DFT results

the gas-phase reaction WCl5 + Si(OCH3)(OSiH3)3 → W(OSi(OSiH3)3)Cl4 + CH3Cl, second reactant: a molecular model of a methoxy group; surface modeled: silica / ωB97M-V//ωB97X-D3(BJ) (remark: not checked against measurements; strong spin-orbit coupling is left out) / transition-state enthalpy at 298 K (relative to the separated reactants, doublet path, step 2 of 2): 84.2 kJ/mol
one Ga atom on free-standing monolayer 1T-SnS2 with one S vacancy in the upper face, at its deepest site / r²SCAN+rVV10 / height above the sheet's mid-plane: -0.83 Å / Bader charge of Ga: 1.30 e / Hirshfeld moment of Ga: 0.01 μB / net spin moment: 1 μB / shortest Ga-S distance: 2.27 Å
amorphous SiO2 of ordinary density, built by bond switching, one NH3 molecule / transition-state theory on r²SCAN+rVV10 (remark: not checked against measurements; the glass is a bond-switching model; may hold only below about 10^1 Pa; uncertain by an order of magnitude or more; a real film may be far more permeable; in some cells a lower path may be missing) / log10 of the permeability in mol/(m s Pa) (dilute gas, 25 °C, median over 5 cells): -23.7
1T-HfS₂ (monolayer, free-standing), defect: Ni adatom / rev-vdW-DF2 (remark: not checked against measurements) / formation energy when neutral (from fcc Ni): 0.43 eV
Cu (copper) [No. 225], adsorbed N* on the (111) facet, unreconstructed vicinal (332) surface, close-packed B-type steps (triangular microfacet), terrace width 11.7 Å, one N atom per 7.6 Å of step length / r²SCAN+rVV10 on rescaled PBEsol geometries (remark: not checked against measurements) / binding energy to the step (from its best terrace site to its best step site, positive if it gathers at steps): 0.31 eV / change in the step energy per length (on moving the N from the terrace to the step): -41 meV/Å / log10 of the ratio of its best step site's occupancy to its best terrace site's (dilute Boltzmann estimate at 25 °C): 5.2 / log10 of the ratio of its best step site's occupancy to its best terrace site's (dilute Boltzmann estimate at 200 °C): 3.3 / log10 of the ratio of its best step site's occupancy to its best terrace site's (dilute Boltzmann estimate at 400 °C): 2.3
GaAs [F-43m], interstitial Na at the intrinsic stacking fault on (111), charge +1 / HSE06 on r²SCAN geometries (VASP) (remark: not checked against measurements; uncertain by about 0.005 eV from the potential step across the fault) / segregation energy (on the lowest site in the fault, negative if bound, from the side of the polar fault on which the guest's energy is lower): -0.449 eV
sinoite (disilicon dinitride oxide), H interstitial, in the lowest-energy configuration along its migration path / PBEsol (remark: a rival form or path lies close; not checked against measurements) / lowest principal value of the elastic dipole (positive if it expands the crystal) (charge -1, Fermi level at the valence band top): 0.1 eV / middle principal value of the elastic dipole (positive if it expands the crystal) (charge -1, Fermi level at the valence band top): 4.4 eV / highest principal value of the elastic dipole (positive if it expands the crystal) (charge -1, Fermi level at the valence band top): 10.6 eV
reaction of [Ge(C₃H₃O₄)(OH)₃(H₂O)] with C₃H₄O₄ in water to give [Ge(C₃H₂O₄)₂(H₂O)₂] and 2 H₂O, ligand, in any protonation state: malonate / ωB97M-V/SMD//B3LYP-D4 with 12 explicit outer waters (remark: not checked against measurements, and ωB97M-V/SMD's mean absolute error on binding constants is 1.8 log units) / log10 of the equilibrium constant at 25 °C: 5.4 / standard Gibbs energy of reaction at 25 °C: -30.6 kJ/mol
B-substituted wurtzite AlN (8.33% cation-site substitution), (0001) film, biaxial strain ε = +1%, one quasi-random cation arrangement in an Al₄₄B₄N₄₈ cell / PBEsol (remark: the same calculation in r2SCAN+rVV10 missed its lab check) / optical permittivity perpendicular to c: 4.65 / optical permittivity along c: 4.85
InGaZnO₄ (amorphous, low density, 5.53 g/cm³), Ga atom (with a share of the trapped electrons; neighbours O at 1.81, 1.83 and 1.97 Å; nearest metal Ga at 2.46 Å; 2.46 Å from the defect) at interstitial H (charge -1; as a hydroxyl; nearest metals Zn at 2.4 Å, Ga at 2.5 Å, In at 2.5 Å, In at 2.8 Å and Ga at 3.2 Å) / LAK ΔSCF on r²SCAN geometries (remark: not checked against measurements; a learned potential made the glass; metals trap two of the electrons, and in HSE06 such forms are almost never as stable as charge +1; includes a lasting rearrangement of the glass; without the cell's charged background, about 0.2 eV higher per unit of positive charge) / core-level Ga 2p binding-energy shift (relative to its element's mean in the defect-free film): -0.29 eV
a stack of MoSe2, WSe2 and WSe2 (bottom to top) in AbA BaB AcA stacking, sites lettered from the bottom, anions in capitals, strained to a common lattice / HSE06 on r²SCAN+rVV10 geometries (remark: not checked against measurements) / valence band maximum relative to the vacuum above (at Γ): -5.356 eV / share of the valence band maximum on layer 1 from the bottom: 12 % / share of the valence band maximum on layer 2 from the bottom: 59 % / share of the valence band maximum on layer 3 from the bottom: 30 % / conduction band minimum relative to the vacuum above (at K): -3.825 eV / share of the conduction band minimum on layer 1 from the bottom: 100 %
gaseous SbCl3(OH2), name: aquatrichloroantimony / r²SCAN-D4//ωB97X-D3(BJ) (remark: not checked against measurements) / vertical ionization energy: 9.99 eV / adiabatic ionization energy: 9.51 eV / vertical electron affinity: 0.32 eV / adiabatic electron affinity (the anion is in loosely held pieces): 1.98 eV / anion vertical detachment energy (the anion is in loosely held pieces): 3.86 eV
tetragonal (P42/nmc) phase of HfO₂ doped with Fe on 6.25% of cation sites, with 1.56% of the O sites vacant for charge compensation, σ = 0, single SQS configuration, Hf₃₀Fe₂O₆₃ / HSE06 on r²SCAN+rVV10 geometries (remark: not checked against measurements; the tetragonal cell is distorted, and is tetragonal only on average) / highest filled level relative to the polar Pca21 phase's (aligned at the anions): -0.06 eV / lowest empty level relative to the polar Pca21 phase's (aligned at the anions): 0.30 eV
AlN (wurtzite, P6_3mc), (0001) layer biaxially strained by +3% / r²SCAN+rVV10 (remark: not checked against measurements) / lattice constant a: 3.197 Å / lattice constant c: 4.882 Å
gaseous SeCl(NCO), name: chloro(isocyanato)selenium / ωB97M-V//ωB97X-D3(BJ) / Se 4p share of the orbital emptied by vertical ionization: 67 % / Cl 3p share of the orbital emptied by vertical ionization: 11 % / N 2p share of the orbital emptied by vertical ionization: 11 % / O 2p share of the orbital emptied by vertical ionization: 7 % / root-mean-square radius of the orbital emptied by vertical ionization: 1.8 Å
the gas-phase ligand exchange ZrF4 + Al(CH3)3 → Zr(CH3)F3 + Al(CH3)2F / collision-limit rate theory on PW6B95-D3(BJ)//ωB97X-D3(BJ) (remark: not checked against measurements; no saddle was found, and the real rate may be far lower; the pair may be trapped as a complex) / log10 of an upper bound on the rate constant in cm³ molecule⁻¹ s⁻¹ (100 °C, high-pressure limit): -10.4 / log10 of an upper bound on the rate constant in cm³ molecule⁻¹ s⁻¹ (200 °C, high-pressure limit): -10.0 / log10 of an upper bound on the rate constant in cm³ molecule⁻¹ s⁻¹ (300 °C, high-pressure limit): -9.8 / log10 of an upper bound on the rate constant in cm³ molecule⁻¹ s⁻¹ (400 °C, high-pressure limit): -9.6
Si-substituted Pbca Hf₀.₅Zr₀.₅O₂ (antipolar orthorhombic), Si/(all cations) = 6.25%, polar-phase (111) in-plane lattice, ε_∥ = -2%, this phase in its lowest-energy epitaxial orientation, single quasirandom Hf₁₅Zr₁₅Si₂O₆₄ supercell / r²SCAN+rVV10 / effective coordination number of Si: 5.2 / mean bond length of Si: 1.799 Å / effective coordination number of Hf: 6.7 / mean bond length of Hf: 2.122 Å / effective coordination number of Zr: 6.7 / mean bond length of Zr: 2.133 Å
reaction SnF₂(NH₂)₂(g) → SnF₂(NH₂)(g) + NH₂(g) / B2GP-PLYP-D3(BJ)//ωB97X-D3(BJ) (remark: not checked against measurements) / bond dissociation energy at 0 K: 3.05 eV
GaAs (F-43m) with C on 6.25% of the As sites (1.4×10²¹ cm⁻³), periodic array of neutral dopants, at the undoped r2SCAN lattice, no spin-orbit coupling / r2SCAN (remark: not checked against measurements) / energy of the conduction valley at L relative to the band edge (undoped host): 0.411 eV / change on doping in the energy of the conduction valley at L relative to the band edge: 0.188 eV
gaseous CoBr2, name: cobalt dibromide / binary-encounter-Bethe (BEB) theory on Hartree-Fock orbitals with an ωB97M-V threshold (remark: not checked against measurements; Hartree-Fock's electronic state may differ from DFT's) / total electron-impact ionization cross section at 12 eV: 0.320 Å² / total electron-impact ionization cross section at 15 eV: 2.21 Å² / total electron-impact ionization cross section at 20 eV: 4.92 Å² / total electron-impact ionization cross section at 30 eV: 8.09 Å² / total electron-impact ionization cross section at 50 eV: 10.4 Å² / total electron-impact ionization cross section at 70 eV: 10.6 Å²
In-Ga-Zn oxide (amorphous, 4:2:3 metal atomic ratio), O atom (bonded to 1 In and 2 Ga; 2.94 Å from the defect) at an O vacancy (charge 0; the missing O was bonded to 1 In, 1 Ga and 1 Zn; nearest metals In at 1.4 Å, Zn at 1.9 Å, Zn at 2.7 Å, Ga at 3.1 Å and In at 3.4 Å) / r2SCAN (remark: not checked against measurements; a learned potential made the glass; with the core hole its sign may differ) / initial-state O 1s binding-energy shift (relative to its element's mean in the defect-free film): 0.24 eV / initial-state O 1s binding-energy shift (relative to the same atom without the defect): 0.25 eV
H-terminated Si₀.₅Ge₀.₅(100)-(2×1) surface with one H per dimer atom, etch step (*Si)2(*SiH)GeF + HF(g) + H2O(g) → (*Si)2GeF2 + *SiH2 + H2O(g) (HF breaking the Ge-Si dimer bond, with H2O as the proton's relay), site with one Ge atom initially bonded to one F (1.76 Å) and three Si (2.40, 2.41, 2.45 Å), 1.22 nm² surface cell / ωB97M-V//r²SCAN+rVV10 (remark: r2SCAN+rVV10 missed its lab check on barriers; one random arrangement of the alloy) / activation barrier (from the adsorbed state): 1.70 eV / transition-state energy (relative to the separated reactants): 0.79 eV / reverse barrier (from the adsorbed products): 1.90 eV
SiF₂CH₃ adsorbate on Ir(111) / rev-vdW-DF2 / shortest bond from adsorbate Si to surface Ir: 2.36 Å / C-H bond length within the adsorbate: 1.10 Å / C-Si bond length within the adsorbate: 1.86 Å / Si-F bond length within the adsorbate: 1.62 Å
single gas-phase pair of neutral Mg and Al atoms, lowest-lying state found, unrestricted orbitals / scalar-relativistic r²SCAN / net number of unpaired spins (0.1 Å apart): 1 / net number of unpaired spins (0.125 Å apart): 1 / net number of unpaired spins (0.15 Å apart): 1 / net number of unpaired spins (0.2 Å apart): 1 / net number of unpaired spins (0.25 Å apart): 1 / net number of unpaired spins (0.3 Å apart): 1
a-SiO₂ (1 OH per 6 Si, Si₃₆O₇₅H₆ supercell), reaction Si-O + NH3 → Si-NH2 + H-O of one molecule with one Si-O bond, minimum over the sampled bonds of this type / PBE0-D3(BJ) on r²SCAN+rVV10 geometries (remark: the same calculation in r2SCAN+rVV10 missed its lab check on reaction energies; the glass is a bond-switching model) / reaction energy (from the free gas and the empty glass, negative if favourable): -0.43 eV
reaction Rh(C2H4)2(Cp)* → Rh(cyclo[CCHCHCHCH])(C2H4)2* + H* on Al/Rh-terminated RhAl(110) / r²SCAN+rVV10//rev-vdW-DF2 (remark: the same calculation in rev-vdW-DF2 missed its lab check) / activation barrier from the adsorbed reactant: 0.47 eV / energy of the transition state relative to the gas-phase reactant: -0.48 eV
zinc-blende BP [F-43m], As on B's site, charge +1, 1 unpaired electron, no free-carrier scattering, 1e20 defects/cm³ / r²SCAN + T-matrix and Boltzmann transport (remark: this method missed its lab check on dopants that give free carriers; leaves out scattering by the defect's spin or reorientation) / lattice thermal conductivity at 300 K (with only the defect's mass change): 168 W/(m K) / lattice thermal conductivity at 300 K (with only the defect's force-constant change): 201 W/(m K)
slab model of the orthorhombic Pca21 HfO₂ (010) surface (free-standing, 6 cation layers), top and bottom surfaces each with 2 adsorbed HF per 26 Å² cell, polar direction c / HSE06 on r²SCAN+rVV10 geometries (remark: not checked against measurements; sensitive to the arrangement of H; the k-mesh can miss a band edge) / electron affinity (from the bulk band edge, mean of both faces): 2.54 eV
the aqueous cleavage of the Si-C bond of Si(CH2SiH3)2(OH)-CH2SiH3 (a cluster model of SiC or SiCO) by water, 3 further explicit waters, in pure water, an alternative to the lowest path found, dissociative path / r²SCAN-D4/SMD//B3LYP-D4 (remark: this method missed its lab check; rough, as a constrained structure stands in for a saddle) / Gibbs energy barrier at 25 °C (largest rise from the reactants or any minimum reached first): 174.3 kJ/mol
an adlayer of PF3 on Si-terminated PtSi(011) (axes b < a < c), 1.58 nm² cell / r²SCAN+rVV10//rev-vdW-DF2 (remark: not checked against measurements) / mean adsorption energy per adsorbate (negative if bound) (0.6 per nm²): -0.71 eV / mean adsorption energy per adsorbate (negative if bound) (5.1 per nm²): -0.87 eV
β-Si₃N₄(0001) terminated with 6.0 NH₂ and 6.0 NH groups per nm², reaction N-H* + AlCl3 → N-AlCl2* + HCl (first ligand exchange), periodic surface cell, 1.50 nm² / ωB97M-V//r²SCAN+rVV10 with a CCSD(T) cluster correction (remark: not checked against measurements) / adsorption energy before reaction (negative if bound): -2.36 eV / reaction energy (from the separated reactants to the separated products): -0.62 eV / reaction energy (from the separated reactants to the adsorbed products, before desorption): -1.00 eV / desorption energy of the gaseous product: 0.38 eV
second transition state in the aqueous cleavage of the Si-O bond of SiF2-O in the ring SiF2O(SiH2O)4 (a cluster model of SiO2) by HF2⁻, 3 further explicit waters, etchant at 1 mol/L, associative path; at this point: Si-F forms and H transfer / ωB97M-V/SMD//B3LYP-D4 / Si-O Wiberg bond order (bond to the leaving group): 0.62 / intrinsic atomic orbital charge on the central Si: 1.96 e / intrinsic atomic orbital charge on the leaving O: -1.02 e / Si-F Wiberg bond order (forming bond): 0.18